First-principles data

BiCo4In [#187]; vdW-DF-cx; theoretical bandgap: 0.00 eV
FeS [P-62c]; rev-vdW-DF2; magnetic moment: 0.33 μB per atom
HfN4Nb2V [#10]; PET-OMat-S (machine-learned potential); incompressibility: 269 GPa
BrI2PbTl [#123], at 6 gigapascals; PBEsol (remark: doubtful: the gap is so narrow that the bands may be crossed or inverted); theoretical minimum direct energy gap: 0.150 eV
CNNbZr [#123]; r²SCAN; total DOS at the Fermi energy: 0.340 states/eV per atom; Fermi velocity averaged over the Fermi surface: 8.159 10⁵ m/s
Al6TaTi [#12]; r2SCAN+SOC; theoretical bandgap: 0.00 eV
Ba2GaN4Ta [#99]; MACE-MPA-0+D3(BJ) (machine-learned potential) (remark: without LO-TO splitting); highest-frequency Γ mode without LO–TO splitting: 729 cm^-1
α-tin selenide, (100) biaxial strain, ε = -0.8%; LDA; theoretical minimum direct energy gap: 0.562 eV [experimental value: unstrained SnSe (Pnma): smallest direct gap = 1.3 eV]
tungsten carbide [#186]; PBE; density of states N(E) averaged over approximately EF ± 0.2 eV: 0.246 states/eV per atom; Fermi velocity averaged over the Fermi surface: 3.398 10⁵ m/s
stannite Cu2HgSiTe4, uniaxial [110] strain of +0.75%; PBE; strain energy: 0.173 meV per atom
ordered Ge0.25Si0.75O2 [#156]; MACE-MPA-0 (machine-learned potential); cell volume per atom: 18.2 Å³/atom
S8SnTi2Zr [#12], uniaxial [100] strain of -1.5%; PBE+D3(BJ); maximum distance from Zr to its first-shell neighbors: 2.566 angstrom; ⟨ε⊥⟩: 0.195 %
hexagonal lithium antimonide; LDA; incompressibility: 33 GPa
ordered Cd0.5Zn0.5Te [#156], (0001) biaxial strain, ε = -0.75%; bond-order (force field); cell volume per atom: 30.4 Å³/atom
cesium oxide [#166], uniaxial [1-100] strain of +1.5%; PBE (remark: doubtful); orientationally averaged electronic relative permittivity εr,∞: 4.582; directionally averaged long-wavelength refractive index: 2.141
AlAsGaSb [#156], (0001) biaxial strain, ε = -0.8%; PBE; strain energy: 1.482 meV per atom; average in-plane stress (tensile positive): -1.077 GPa